Simulation summary

Crystal  System  Method  Remark  Maximum local spin moment [μ_B]
chalcopyrite-type CuPN₂  P-site Mo, 25% Mo  SOGGA11-X  doubtful: differences from other cells or methods may come from unequal k-meshes, smearings or other settings  0.850